HSE06 on r2SCAN geometries gives an O atom (bonded to 3 In and 1 Zn; 3.57 Å from the defect) at interstitial H (charge -1; as a hydroxyl; nearest metals Zn at 2.4 Å, In at 2.5 Å, Zn at 2.6 Å, In at 2.8 Å and In at 3.1 Å) in amorphous oxide of In and Zn in the atomic ratio 2:1 (remark: such values missed their lab check; a learned potential made the glass; metals trap two of the electrons, and in HSE06 such forms are almost never as stable as charge +1; includes a lasting rearrangement of the glass; the sign means little, as η is near 1) a quadrupole coupling C_Q of ¹⁷O of -2.63 MHz. r²SCAN predicts that an O atom (bonded to 2 In and 1 Ga; 3.08 Å from the defect) at an O vacancy (charge +2; the missing O was bonded to 2 In and 1 Ga; nearest metals In at 2.0 Å, In at 2.1 Å, Ga at 2.4 Å, In at 2.9 Å and Ga at 3.4 Å) in amorphous In-Ga oxide (In:Ga = 2:1) (remark: such values missed their lab check; a learned potential made the glass; includes a lasting rearrangement of the glass) has a quadrupole coupling C_Q of ¹⁷O of 5.92 MHz and a field-gradient asymmetry η of 0.45.